[HSE06 on r2SCAN geometries] am-InGaZnO4, Ga atom (bonded to 4 O; 2.92 Å from the defect) at an O vacancy (charge +2; the missing O was bonded to 2 In and 1 Ga; nearest metals In at 2.3 Å, Ga at 2.9 Å, In at 3.0 Å, Ga at 3.7 Å and Ga at 3.8 Å) (remark: such values missed their lab check; a learned potential made the glass): nuclear quadrupole coupling constant C_Q of ⁷¹Ga = 19.8 MHz